Simulation summary

| Compound | Symmetry | Case | Functional | Remark | Result |
|---|---|---|---|---|---|
| the reaction Ru(cymene)(tmm)* → Ru(tmm)* + cymene* on Ru(0001) precovered with 7.5 NH per nm² | - | 1.59 nm² cell, cymene: p-cymene, tmm: trimethylenemethane | harmonic transition-state theory on rev-vdW-DF2 | this method missed its lab check on clean surfaces' barriers; the layer has a lower arrangement that the search missed; the path may rise further; only an estimate, as no saddle converged; may be too fast, as any rise to the separated fragments isn't counted | log10(kf/s⁻¹) at 200 °C 4.5; log10(kf/s⁻¹) at 300 °C 5.9; log10(kf/s⁻¹) at 400 °C 6.9; log10 of the reactive sticking coefficient at 300 °C, neglecting site blocking by the layer -4.4 |
| α-cristobalite SiO2(101) surface with 4.9 single silanol groups/nm² | - | reaction O-SiH(OH)2* + H2O → O-Si(OH)3* + H2 (co-reactant's ligand exchange; following O-H* + SiH(NMe2)3 → O-SiH(NMe2)2* + HNMe2 and then O-SiH(NMe2)2* + H2O → O-SiH(NMe2)(OH)* + HNMe2 and then O-SiH(NMe2)(OH)* + H2O → O-SiH(OH)2* + HNMe2; the grafted Si is bonded to one O of the surface), 1.63 nm² cell | transition-state theory on HSE06-D3(BJ)//r²SCAN+rVV10 with a ωB97M-V cluster correction | r2SCAN+rVV10 missed its lab check on barriers; a higher saddle may lie on the way | lg(r/s⁻¹) per vacant site for reaction from the gas phase at 100 °C and 1 Torr -14.3; lg(r/s⁻¹) per vacant site for reaction from the gas phase at 200 °C and 1 Torr -10.9; lg(r/s⁻¹) per vacant site for reaction from the gas phase at 300 °C and 1 Torr -8.6; lg(r/s⁻¹) per vacant site for reaction from the gas phase at 400 °C and 1 Torr -7.0; log10 of the rate constant (s⁻¹) for reaction from the adsorbed state at 100 °C -12.6; log10 of the rate constant (s⁻¹) for reaction from the adsorbed state at 200 °C -7.3 |
| HZO | Pc | defect pair of a substitutional N impurity at the O site and a substitutional Ta impurity at the Hf site (NO–TaHf), polar orthorhombic phase, Hf and Zr in alternate (001) planes, charge -1, spin 1/2, on the O site with 2 Hf and 2 Zr at a mean 2.19 Å, about C1 symmetry, nucleus: Zr with 7 O at 2.04 to 2.25 Å, 3.46 Å from the atom with the most spin | PBEsol on HSE06 geometries | - | site spin magnetisation (Voronoi-cell integration) 0.027 electrons |
| hydroxylated m-ZrO2(-111) slab with 4.5 bridge-bonded OH per nm² of surface | - | surface Zr atom (bonded to 6 O and H; 1.3 Å below the adsorbate-free surface's top heavy atom) beside intact adsorbed SiH2Cl2, coverage 0.75 per nm² | r²SCAN ΔSCF on r²SCAN+rVV10 geometries | its lab check passed, but had no case like this; its calibration, in a metal, may not carry over; at best metastable, as a reacted form is lower; a bond of the surface opens; less sure for a transition metal in a compound | EB(Zr 3d5/2) (adsorbate-free surface E_vac = 0, calibrated to one experimental line) 186.35 eV |
| rhodium | Fm-3m | I randomly substituted for Rh, 5.8 per 100 lattice sites | r²SCAN on PBEsol geometries | - | approximate percentage of the projected density of states at EF on Rh atoms 99 %; approximate percentage of the projected density of states at EF on I atoms 1 % |
| V_O–2F complex near the SiO2/4H-SiC(11-20) interface | - | 0.6 Å into the amorphous SiO2 from interface 1 | HSE06 | one site in one model; shallow levels aren't counted | lowest-energy charge state throughout the 4H-SiC gap 0.00 e |
| reaction Ni(Me-amd)2* + H* → Ni(Me-amd)* + HMe-amd* on Al-terminated Ni2Al3(10-11) | - | HMe-amd: N,N'-dimethylacetamidine, Me-amd: N,N'-dimethylacetamidinate | rev-vdW-DF2 | this method puts whole depositions too far uphill | reaction energy relative to isolated adsorbed species, without coadsorbate interactions -0.62 eV |
| interstitial H in amorphous In-W oxide (In:W = 14:1) | - | 156-atom sample no. 6, Fermi level at the conduction band minimum, against ½H2 | r2SCAN | a learned potential made the glass; not checked against measurements; the trap may ionise in a larger cell; includes a lasting rearrangement of the glass | formation energy at the energetically preferred site for a hydroxyl beside a pair of trapped electrons, net charge -1 0.59 eV |
| rutile-type TiO2 with 4 substitutional P and 1 vacancy, both on the Ti sublattice, per 16 formula units | - | lowest arrangement found, stress-free, space group P1, the ideal rutile cell's axes a ≤ b, single domain at 0 K and fixed strain | LDA | the same calculation in r2SCAN+rVV10 missed its lab check; the rutile cell can't hold a distortion that may lower it; the cell is polar, so this may be a frozen ferroelectric's response; undoped rutile TiO2 comes out much too soft | a-axis large-signal dielectric constant κ for a ±1 MV/cm field swing 29.1; field-induced polarization along a at 1 MV/cm (stiffer sense) 2.47 μC/cm2; energy stored per unit volume at 1 MV/cm along a, in the less easily polarised sense 1.23 J/cm³; induced polarization along the a axis at 1 MV/cm for the softer field polarity 2.50 μC/cm2; stored energy density ∫E dP from 0 to 1 MV/cm along a, in the softer sense 1.25 J/cm³ |
| amorphous In-Ga oxide (In:Ga = 2:1) | - | In atom (bonded to 6 O at 2.11 to 2.22 Å), defect-free, quenched sample 3 | LAK on r²SCAN geometries | such values missed their lab check, which had only other elements; a learned potential made the glass | QCC C_Q for In-115 120 MHz |
| one Zn atom on free-standing monolayer 1H-MoTe2 with one Mo vacancy | - | at the transition state for passing through | r²SCAN+rVV10 | - | atom-to-midplane distance of the sheet 4.80 Å; net atomic charge of Zn from Bader analysis 0.01 e; Zn magnetic moment (Hirshfeld) 0.00 Bohr magnetons; spin moment of the whole cell (N↑ − N↓) 4 Bohr magnetons; nearest-neighbour Zn–Te distance 3.66 Å; energy cost of deforming the sheet 0.00 eV |
| gas-phase oxidative addition WCp2 + HCl → WHCp2Cl | - | - | transition-state theory with Eckart tunneling on ωB97M-V//ωB97X-D3(BJ) | this method missed its lab check on rates; needs a change of spin, so may be far slower; overstated, as the saddle lies below the reactants; may be far slower at low pressure; strong spin-orbit coupling is left out | log₁₀ k∞ at 100 °C (triplet PES, k∞ in cm³ molec⁻¹ s⁻¹) -11.8; log₁₀ k∞ at 200 °C (triplet PES, k∞ in cm³ molec⁻¹ s⁻¹) -11.9; log₁₀ k∞ at 300 °C (triplet PES, k∞ in cm³ molec⁻¹ s⁻¹) -12.1; log₁₀ k∞ at 400 °C (triplet PES, k∞ in cm³ molec⁻¹ s⁻¹) -12.1 |
| clean (100) surface of CoO | - | reaction CoCl2(py)* + 2 H* (on O) → Co vacancy holding 2 H + CoCl2(py)(g) (py = pyridine) at a top Co atom (originally bonded to 5 O), 1.42 nm² cell | r²SCAN+rVV10 | not checked against measurements; a structure isn't fully relaxed | energy change on desorption of the etch product 3.25 eV |
| monoclinic HfO2 | P21/c | N on O's site next to Ti on Hf's site, charge 0, spin 1/2, on the O site with 3 Hf at a mean 2.08 Å, about C1 symmetry, nucleus: Hf with 6 O at 2.04 to 2.24 Å and 1 N at 2.16 Å, 2.16 Å from the atom with the most spin | PBEsol on HSE06 geometries | hardly checked against measurements for such a metal; this charge is never the stable one; the isotropic part lacks core polarization | A_iso(¹⁷⁷Hf) -15.1 MHz; dipolar ¹⁷⁷Hf hyperfine coupling constant T (A∥ = a_iso + 2T) 1.08 MHz |
| clean Mo(110) | - | C atom (bonded to 3 H and N; C-N 1.47 Å; one of 7 alike) of intact adsorbed Mo(NMe2)4, coverage 0.89 per nm² | r²SCAN ΔSCF on r²SCAN+rVV10 geometries | its lab check passed, but had no case like this; partly dissociated, with a bond stretched by over 18% | BE(C 1s) relative to the Fermi edge with single-line experimental calibration 285.37 eV |
| TaI5 + CH3SH → Ta(CH3S)I4 + HI (gas-phase protonolysis) | - | - | PW6B95-D3(BJ)//ωB97X-D3(BJ) | the same calculation in ωB97M-V missed its lab check on activation energies; the saddle lies below the separated products | enthalpic barrier at 298 K from infinitely separated reactants along the singlet reaction path 7.8 kJ mol⁻¹ |
| amorphous In-Zn oxide (In:Zn = 2:1) | - | O atom (neighbours In at 2.09 Å (which has 5 O), In at 2.10 Å (5 O), Zn at 2.11 Å (5 O), In at 2.20 Å (5 O)), defect-free, quenched sample 3, 1 eV broadening, energy scale calibrated to ZnO's measured peak | LAK with a full core hole on r²SCAN geometries | such values missed their lab check; a learned potential made the glass | rising-edge energy at 0.25 Mb in the O K-edge absorption spectrum 531.57 eV; center of mass of the O K-edge XAS spectrum between 528 and 548 eV 538.19 eV; O K-edge NEXAFS peak position (1st of 3) 533.9 eV; O K-edge photoabsorption peak location (no. 2 of 3) 536.3 eV; energy position of peak 3 of 3 in the O K-edge absorption spectrum 541.8 eV |
| clean Ir(111) | - | ordered monolayer of the phosphonic acid C6H6F9O3P (R-PO(OH)2 → RPO3H* + ½ H2, R = 1H,1H,2H,2H-perfluorohexyl), 2.62 molecules per nm², 1 per cell | optB88-vdW on rev-vdW-DF2 geometries | not checked against measurements; a thicker slab probably binds a little more strongly | grafting energy per molecule from the vapour onto the ungrafted surface (favourable when negative) -1.85 eV |
| thermal ALD of CuAl on Al/Cu-terminated η2-CuAl(001) (axes b < c < a) from Cu(hfac)2, then AlH(CH3)2 | - | doses: 10 Pa for 2 s then 100 Pa for 10 s, with 5 s purges, hfac: hexafluoroacetylacetonate | a mean-field microkinetic model on r²SCAN+rVV10//rev-vdW-DF2 (worse than guessing on published processes) | this model missed its lab check; the precursor already loosens a ligand as it lands; the model has no sink for the precursor's carbon, so any that stays limits growth; some by-products' volatility is assumed; saturation is unsure, as dense layers rebuild the surface; the cycles deposit an excess of the co-reactant's metal, off the film's composition, with solid Al2O3 favoured; the co-reactant alone keeps depositing its own metal | net Al growth per cycle at 400 °C 900000 atoms/nm²; net Cu growth per cycle at 400 °C 0.20 atoms/nm² |
| aqueous-phase HF attack cleaving the B–O linkage of a B(OH)2-OSi(OH)3 cluster representing borosilicate glass | - | 4 further explicit waters, etchant at 1 mol/L, associative path | ωB97M-V/SMD//B3LYP-D4 | this method missed its lab check | free energy of activation ΔG_act (25 °C, max. rise from reactants or any prior minimum) 49.6 kJ mol⁻¹; log10 of the pseudo-first-order Eyring rate constant per bond in s⁻¹ at 25 °C and 1 mol/L etchant 4.1; per-bond log_10(k_TST/L mol⁻¹ s⁻¹) at 25 °C in the dilute limit 4.1 |
| bare Au(111) | - | ordered monolayer of the alcohol C4H10O (R-OH → RO* + ½ H2, R = butyl), 4.58 molecules per nm², 1 per cell | rev-vdW-DF2 | without the herringbone reconstruction | number of gauche defects in the tails 0 per cell; average number of bonds to the surface 2 per molecule; average distance from the adsorbate's O to the surface Au atoms it is bonded to 2.27 Å |
| Si-H cleavage by OH⁻(aq) in Si(SiH3)3-H (cluster model for Si) | - | 2 further explicit waters, etchant at 1 mol/L, associative path | r²SCAN-D4/SMD//B3LYP-D4 | this method missed its lab check | relative Gibbs energy of the pre-reactive complex (25 °C, separated reactants as zero) 29.6 kJ mol⁻¹; free energy of the Si–O bond-forming transition state TS1 relative to the isolated reactants at 25 °C 40.9 kJ mol⁻¹; G_rel of the 1st intermediate (adduct, T = 25 °C, referenced to separated reactants) 23.6 kJ mol⁻¹; G(TS2) − G(separated reactants) for the Si–H bond-breaking step at 25 °C 59.6 kJ mol⁻¹; Gibbs energy of the 2nd intermediate with respect to the infinitely separated reactants at 25 °C (bond ruptured, new group attached to the centre) 42.8 kJ mol⁻¹; Gibbs free energy of the product complex relative to the separated reactants at 25 °C -56.6 kJ mol⁻¹ |
| aqueous cleavage of the Si-O bond of Si(OH)3-OB(OH)2 (a cluster model of borosilicate glass) by HF with H3PO4 | - | 3 further explicit waters, etchant at 1 mol/L, its parts already together, associative path | r²SCAN-D4/SMD//B3LYP-D4 | this method missed its lab check | free energy of activation ΔG_act (25 °C, max. rise from reactants or any prior minimum) 53.7 kJ mol⁻¹; log₁₀(k_TST/s⁻¹) per bond (25 °C, [preassociated etchant] = 1 M) 3.4 |
| excess Co atom in non-crystalline Ta3N5 | - | charge +3, mean over cells' lowest sites | r2SCAN | this method missed its lab check; a learned potential made the glass | shortest interatomic distance from Co 1.92 Å |